Computed values

GGA-PBE predicts that Li2GeSe2S (Cc) has an alloy formation enthalpy from the Cc parent compounds Li<sub>2</sub>GeS<sub>3</sub> and Li<sub>2</sub>GeSe<sub>3</sub> of 19.77 meV per atom.
GGA-PBE gives triclinic Li<sub>4</sub>Ge<sub>2</sub>Se<sub>5</sub>S (P1, #1) an alloy formation enthalpy from the Cc parent compounds Li<sub>2</sub>GeS<sub>3</sub> and Li<sub>2</sub>GeSe<sub>3</sub> of 10.95 meV per atom.